Computed values

GGA-PBEsol run on C11b NbSi₂, +2.25% shear deformation between [100] and [001] finished: calculated VBM–CBM gap = 0.00 eV [observed: unstrained NbSi2 (phase not stated): band gap 0 eV (metallic, no gap)]